## TaO5N (Cmcm)
r2SCAN+rVV10 results
formation enthalpy: -1.57 eV per atom

## VMgCuCaSe4 (P2_1/m)
r²SCAN results
formation enthalpy: -1.20 eV per atom

## CuMgCoO3 (P21/m)
r2SCAN+U results
formation enthalpy: -1.67 eV per atom

## ordered In0.5Ga1.5Se3 (P1)
r2SCAN+rVV10 results
formation enthalpy: -0.68 eV per atom